According to HSE06, ZnRhSi2 (P4/nmm) has a bulk modulus of 141 GPa.
At the vdW-DF2 level, SrGeS$_3$ (Pm$\bar{3}$m, no. 221) shows a bulk modulus of 46 GPa.